Task: estimate the r²SCAN ΔSCF on r²SCAN+rVV10 geometries result for an O atom (bonded to 3 Pd of the surface) of reacted O3 (split into O2 (on Pd) and O (on Pd)) on bare Pd(111) (coverage 0.95 per nm²) (remark: not checked against measurements; other products may be lower).
Answer: O 1s XPS BE shift (ref. O bonded to O in O3 gas, adsorbate-free surface WF added) -7.06 eV, ΔBE_initial(O 1s) vs O bonded to O in gas-phase O3 (adsorbate-free surface WF added) -1.35 eV and O 1s binding-energy shift due to final-state effects (relative to O bonded to O in O3 gas, with the adsorbate-free surface's work function added) -5.71 eV

Q: What does r²SCAN+rVV10 give for a single Zn adatom at a B step (with a triangular microfacet) of Zn(0001) (remark: this method missed its lab check on barriers)?
A: The upper-terrace diffusion barrier (hopping) is 0.025 eV, the step-edge diffusion barrier (hopping along the step's foot) is 0.278 eV, the activation energy for hopping down over the step edge, starting at the upper edge is 0.001 eV, the Ehrlich-Schwoebel (ES) barrier, hopping mechanism, as descent saddle minus terrace saddle is -0.021 eV, the step-down diffusion barrier via atomic exchange, relative to the upper-edge site is 0.052 eV and the ES barrier for descent by exchange, E_saddle(step) − E_saddle(terrace) is 0.030 eV.

Q: What does LC-ωPBE-D3(BJ)/SMD//B3LYP-D4 give for the breaking of the Si-Ge bond in a cluster model of SiGe, SiF3-Ge(SiH3)3, on reaction with F⁻ in the aqueous phase (plus 3 explicit H2O, etchant conc. 1 M, proceeding associatively on a path other than the lowest found) (remark: this method missed its lab check; rough, as a constrained structure stands in for a saddle; ωB97M-V's barriers for Ge and SiGe are far above those from measured etch rates)?
A: The Gibbs energy of activation at 25 °C taken as the largest increase from the reactants or any preceding minimum is 41.9 kJ mol⁻¹.

Task: estimate the r²SCAN result for an Mo atom dissolved interstitially in amorphous AlN (total cell charge +2, mean over cells of the lowest-energy site) (remark: a learned potential made the glass).
Answer: Bader charge on the Mo atom 0.72 e and total magnetic moment 1.3 μB

Q: What does transition-state theory on r²SCAN+rVV10 give for a single Cu adatom at an A step (with a square microfacet) of Au(111) (remark: this method missed its lab check on barriers)?
A: The hopping rate per path along the step edge, at its foot, at 25 °C is 580 s⁻¹, the hopping rate per path along the step edge, at its foot, at 100 °C is 57000 s⁻¹, the hopping rate per path along the step edge, at its foot, at 250 °C is 1.1e+07 s⁻¹ and the hopping rate per path along the step edge, at its foot, at 400 °C is 1.9e+08 s⁻¹.

Q: What does r²SCAN give for S on Si's site next to Sb on Si's site in diamond cubic Si (space group Fd-3m) (in its lowest form at each charge)?
A: The relaxation volume in charge state 0 is 9.9 Å3, the rate of change of formation energy with (001) in-plane biaxial tensile strain at charge 0 is -76 meV/%, the lowest slope of formation energy vs. tensile strain among defect orientations, uniaxial stress along [110], charge 0 is -69 meV/% and the highest slope of formation energy vs. tensile strain among defect orientations, uniaxial stress along [110], charge 0 is -2 meV/%.

Q: What does r²SCAN give for an O atom (bonded to 4 Zn; 3.86 Å from the defect) at an O vacancy holding one H (charge -1; as H on metal; the missing O was bonded to 1 Ga and 3 Zn; nearest metals Zn at 1.5 Å, Ga at 1.7 Å, Zn at 2.0 Å, Zn at 2.3 Å and Ga at 3.4 Å) in amorphous InGaZnO_x (In/Ga/Zn molar ratio 1/3/6) (remark: not checked against measurements; a learned potential made the glass; metals trap two of the electrons, and in HSE06 such forms are almost never as stable as charge +1; without the cell's charged background, about 0.2 eV higher per unit of positive charge; with the core hole its sign may differ)?
A: The initial-state chemical shift of the O 1s binding energy from its mean in the defect-free film is -0.19 eV and the ΔE_B(O 1s, initial state) with respect to the same site in the defect-free cell is -0.03 eV.

Q: What does DD-PBE0 give for Cl on O's site in amorphous In-Ga-Zn oxide (In:Ga:Zn = 1:4:1) (mean over sites) (remark: a learned potential made the glass; not checked against measurements; the sites that gave a value needn't be typical; some of the neutral vacancies are shallow in r2SCAN, and may ionise in a larger cell)?
A: The Fermi level, counted upwards from the conduction band minimum, at which the ion takes two electrons and parts into a neutral O vacancy and a distant ion (charge +1) is -0.16 eV.

Q: What does HSE06 give for Ir on Hf's site in monoclinic HfO2 (space group P21/c) (charge 0, spin 1/2, about C1 symmetry, nucleus: Hf with 7 O at 2.04 to 2.22 Å, 3.18 Å from the atom with the most spin)?
A: The ∫(ρ↑ − ρ↓) dV over the atom's Voronoi cell is 0.002 electrons.

Task: estimate the HSE06 on r²SCAN geometries result for an O atom (bonded to 2 In and 1 Ga at 1.87 to 2.23 Å) in non-crystalline In-Ga oxide of metal composition In:Ga = 2:1 (quenched sample no. 7, free of defects) (remark: such values missed their lab check; a learned potential made the glass).
Answer: NQCC C_Q for ¹⁷O 4.85 MHz

Task: estimate the rev-vdW-DF2//r²SCAN+rVV10 result for the reaction O-SiMe2(NMe2)* + H2O → O-SiMe2(OH)* + HNMe2 (co-reactant's ligand exchange; following O-H* + SiMe2(NMe2)2 → O-SiMe2(NMe2)* + HNMe2; the grafted Si is bonded to one O of the surface) on OH-functionalized amorphous InGaZnO4 (6.9 groups/nm²) (lateral cell size 1.16 nm²) (remark: r2SCAN+rVV10 missed its lab check on barriers; a higher saddle may lie on the way; one patch of a glass that a learned potential made).
Answer: energy barrier from an intermediate 0.98 eV, relative energy of the TS (separated reactants = 0) 0.20 eV and activation energy of the back reaction from an intermediate 0.18 eV

Task: estimate the RPBE + harmonic transition-state theory on rescaled r²SCAN geometries and vibrations result for diffusion of interstitial fluorine in Mo2C (space group Pbcn) (transport along [100], the axis of lowest mobility) (remark: not checked against measurements).
Answer: base-10 logarithm of the diffusivity D (m²/s) at 100 °C -31.7, base-10 logarithm of the diffusivity D (m²/s) at 400 °C -20.7, base-10 logarithm of the diffusivity D (m²/s) at 800 °C -15.7, diffusion activation energy Q (from the slope of the Arrhenius plot at 400 °C) 1.81 eV and common logarithm of the diffusion frequency factor D₀ in m²/s at 400 °C -7.1

Q: What does RPBE ΔSCF on r²SCAN+rVV10 geometries give for an O atom (bonded to C, and to Ru of the surface) of intact adsorbed Ru(acac)3 on bare Ru(0001) (coverage 0.63 per nm²) (remark: not checked against measurements; partly dissociated, with a bond stretched by over 18%)?
A: The E_B(O 1s) + Φ(adsorbate-free surface) − E_B(O 1s of O bonded to 2 H in gas-phase H2O) is -4.44 eV.

Q: What does r²SCAN give for O interstitial near the interface of SiO2 and Si0.5Ge0.5(001) strained to Si (2.4 Å into the amorphous SiO2 from interface 1, bonded to 2 Si at charge 0, bonded to 2 Si at charge -2, Fermi level at the VBM of Si0.5Ge0.5, against O2 molecules) (remark: one site in one model; includes a wider rearrangement of the stack; not converged with the cell's size; its depth differs with its charge; not checked against measurements)?
A: The ΔE_f, charge state -2 is -0.92 eV.

Q: What does transition-state theory with Eckart tunneling on r²SCAN-D4//ωB97X-D3(BJ) give for the bimolecular gas-phase exchange RhF6 + SiCl4 → RhClF5 + SiCl3F (remark: not checked against measurements; in ωB97M-V at 300 °C it's limited by collisions, so only an upper bound; overstated, as the saddle lies below the reactants; a second search found a slower path, over a saddle)?
A: The log10 rate constant (cm3 molecule-1 s-1, 100 °C, high-P limit) is -17.4, the log10 rate constant (cm3 molecule-1 s-1, 200 °C, high-P limit) is -16.6, the log10 rate constant (cm3 molecule-1 s-1, 300 °C, high-P limit) is -16.1 and the log10 rate constant (cm3 molecule-1 s-1, 400 °C, high-P limit) is -15.7.

Task: estimate the r²SCAN result for an O atom (bonded to 4 Zn; 2.84 Å from the defect) at an O vacancy holding one H (charge +1; as H on metal; the missing O was bonded to 2 In and 1 Zn; nearest metals Zn at 2.0 Å, In at 2.1 Å, In at 2.5 Å, Zn at 2.8 Å and Zn at 3.2 Å) in amorphous In-Zn oxide (In:Zn = 1:5) (remark: not checked against measurements; a learned potential made the glass; without the cell's charged background, about 0.2 eV higher per unit of positive charge; with the core hole its sign may differ).
Answer: initial-state chemical shift of the O 1s binding energy from its mean in the defect-free film 0.20 eV and ΔE_B(O 1s, initial state) with respect to the same site in the defect-free cell 0.31 eV

Q: What does PBEsol give for (Li, Sc)-codoped w-ZnO with Li on 4.17% and Sc on 4.17% of cation sites (zero stress, single Zn44Li2Sc2O48 SQS, homogeneous polarization switching via the nonpolar h-BN-like phase) (remark: the same calculation in r2SCAN+rVV10 missed its lab check; real films switch at far lower fields)?
A: The E_c,int from the path's maximum slope, forward direction is 15.0 MV/cm and the backward intrinsic coercive field (maximum-slope estimate from the switching path) is 14.4 MV/cm.

Task: estimate the RPBE on rescaled rev-vdW-DF2 geometries result for Nb substituting for one Ir atom at a depth of 1.8 Å in Ir(100) (remark: the same calculation in rev-vdW-DF2 missed its lab check on pure metals; the real surface reconstructs, unlike this one).
Answer: formation energy of substitutional Nb on the Ir site (referenced to the elemental solids) -2.23 eV and segregation energy relative to the equivalent site 3.8 Å below the surface (negative if this site is favored) -0.51 eV

Q: What does r²SCAN+rVV10//rev-vdW-DF2 give for hydrogen loss from adsorbed SiH3Cl (SiH3Cl* → SiH2Cl* + H*) on the Si-terminated C54-TiSi2(111) slab carrying 3.7 preadsorbed N(CH3)2/nm² (lateral cell area: 1.36 nm²) (remark: the same calculation in rev-vdW-DF2 missed its lab check on clean surfaces' barriers; any barrier to entering the layer is left out; no saddle, as the path falls straight to the products)?
A: The E_max of the proposed path vs. gas-phase reactant is -0.24 eV.

Q: What does r²SCAN give for Bi on Sc's site in ScAl7N8 (space group Cm) (an ordered alloy)?
A: The nearest-neighbour distance d_NN of Bi (neighbour: N), charge +2 is 2.07 angstrom, the distance of the Bi atom from the lattice site, charge +2 is 0.03 angstrom, the nearest-neighbour distance d_NN of Bi (neighbour: N), charge 0 is 2.18 angstrom, the distance of the Bi atom from the lattice site, charge 0 is 0.16 angstrom, the nearest-neighbour distance d_NN of Bi (neighbour: N), charge -1 is 2.21 angstrom and the distance of the Bi atom from the lattice site, charge -1 is 0.32 angstrom.

Task: estimate the B3LYP-D4/C-PCM result for the wet-etch step in which aqueous OH⁻ breaks the Al-N bond of the AlN cluster model AlCl2(H2O)-NHAl(OH)2(H2O) (1 M etchant, +3 explicit H2O, hydrolytic cleavage) (remark: this method missed its lab check; the metal has fewer neighbors than in many solids, so may react far more easily than its film; the metal may hold too few waters; ωB97M-V's barriers on metals are below measured ones; forms with a further bridge, which can be much lower, were left out).
Answer: rise in G at 25 °C evaluated between the same two points as the ωB97M-V barrier 37.1 kJ mol⁻¹

Task: estimate the PBEsol on HSE06 geometries result for an iridium dopant on an aluminum site in sapphire (Al2O3) (charge -2, spin 1, about C3 symmetry, nucleus: Al with 6 O at 1.91 to 1.93 Å, 2.7 Å from the atom with the most spin) (remark: this charge is never the stable one).
Answer: ²⁷Al C_Q 1.54 MHz and ∫(ρ↑ − ρ↓) dV over the atom's Voronoi cell -0.003 electrons

Q: What does RPBE on rescaled rev-vdW-DF2 geometries give for outward hopping of C atoms at the stepped (211) facet of Rh (1.4 × 10¹⁴ C atoms/cm², migration from the most favorable site 2.15–4.3 Å deep to the most favorable one no deeper than 2.15 Å) (remark: the same calculation in rev-vdW-DF2 missed its lab check)?
A: The overall activation energy (no ZPE) is 1.49 eV.

Q: What does PBEsol ΔSCF on r²SCAN+rVV10 geometries give for a C atom (in CO; bonded to O, and to Si of the surface) of reacted Mo(CO)6 (split into C5MoO5 (on Ge and Si) and CO (on Si)) on clean p(2×2)-reconstructed Si0.5Ge0.5(100) surface with asymmetric dimers (coverage = 0.82/nm2) (remark: its lab check passed, but had no case like this; one random arrangement of the alloy; other products may be lower; less sure, as electrons probably drifted into a level that the hole pulls down)?
A: The C 1s core ionization energy (relative to the vacuum level of the surface with no adsorbate, calibrated using one experimental peak) is 291.41 eV.

Q: What does r²SCAN+rVV10//rev-vdW-DF2 give for the dissociation of adsorbed SiH2Cl2 into adsorbed SiHCl2 and H on the Ni-covered, Si-terminated NiSi2(111) surface (15.6 Ni nm⁻²) (lateral cell area: 1.15 nm²) (remark: the same calculation in rev-vdW-DF2 missed its lab check on clean surfaces' barriers)?
A: The reverse activation barrier from the separately adsorbed products is 0.18 eV and the apparent activation energy relative to the gas-phase reactant is -2.11 eV.

Task: estimate the vdW-DF2 result for N2 on clean Ta(110) (molecular adsorption, coverage 0.81 nm⁻²) (remark: the same calculation in r2SCAN+rVV10 missed its lab check).
Answer: adsorption energy (negative if bound) -2.13 eV

Task: estimate the RPBE at r²SCAN's lattice result for a phosphorus dopant on a carbon site complexed with a vanadium dopant on a silicon site in 4H-SiC (4H, q = +1, Cs (nearly C_3v)).
Answer: mean separation of the defect's phosphorus atom from 3 neighbouring silicon atoms 2.171 angstrom

Task: estimate the r²SCAN+rVV10//rev-vdW-DF2 result for the reaction WOF4* → WOF3* + F* on Si-terminated tetragonal WSi2(112) precovered with 14.5 Si per nm² (1.24 nm² cell) (remark: the same calculation in rev-vdW-DF2 missed its lab check on clean surfaces' barriers; an adsorbed state may be short-lived; the search may have missed a lower arrangement of the layer).
Answer: reaction barrier measured from the adsorbed reactant 0.35 eV

Task: estimate the HSE06-D3(BJ)//r²SCAN+rVV10 result for the etch step *In + *PH2 + HF(g) → *In-F + PH3(g) (HF turning PH2 into PH3; once the site has reacted with 2 HF) on bare InP(110) (1.47 nm² cell) (remark: not checked against measurements; a better way to the gas may need less; a higher saddle may lie on the way; the saddle covers only a later part of the step).
Answer: overall energy barrier (largest increase from any state to a subsequent one, including desorption) 1.36 eV

Task: estimate the PBEsol ΔSCF on r²SCAN geometries result for a copper dopant on a gallium site complexed with a hydrogen interstitial defect in GaAs (charge -1, atom: Cu with 1 H at 1.72 Å and 3 As at 2.32 Å, part of the defect) (remark: such values missed their lab check, which had only other elements; one k-point can split like atoms by about 0.3 eV).
Answer: Cu 2p binding energy minus that of copper substituting for gallium in charge state -2 0.57 eV

Q: What does PBE0-D3(BJ)/SMD//B3LYP-D4 give for acetic-acid-assisted hydrolysis of the Si-O bond in SiF3-OSiH3, a cluster model of SiO2, in aqueous solution (with 3 extra explicit water molecules and 1 M etchant, via an associative route) (remark: this method missed its lab check; the change with temperature is unreliable)?
A: The decadic logarithm of the Eyring–Polanyi rate per bond in s⁻¹ at 80 °C with etchant at 1 mol dm⁻³ is 6.3.

Task: estimate the HSE06 result for a bismuth dopant on a zinc site in ZnTe (most stable configuration of each charge state) (remark: not checked against measurements).
Answer: hydrostatic strain-induced shift in formation energy for charge state q = +1 at ΔV/V = -1.5%, with E_F at the valence band maximum 144 meV, hydrostatic strain-induced shift in formation energy for charge state q = +1 at ΔV/V = +1.5%, with E_F at the valence band maximum -138 meV, change in defect formation energy at -2% biaxial strain in the (001) plane, most favorable orientation, charge state +1, Fermi level at the VBM 230 meV, change in defect formation energy at +2% biaxial strain in the (001) plane, most favorable orientation, charge state +1, Fermi level at the VBM -80 meV, E_form(ε = -1%) − E_form(ε = 0), uniaxial σ ∥ [110], q = +1, E_F = E_V, lowest-energy orientation 88 meV and E_form(ε = +1%) − E_form(ε = 0), uniaxial σ ∥ [110], q = +1, E_F = E_V, lowest-energy orientation -21 meV